Calculated properties

GeNb2O6 in Cc, no. 9, Ga-for-Ge substitution (Ga(Ge))
functional: r2SCAN with HSE06 band edges
no. of unpaired e⁻ (charge +1): 0.00
no. of unpaired e⁻ (charge 0): 1
no. of unpaired e⁻ (charge -1): 0.00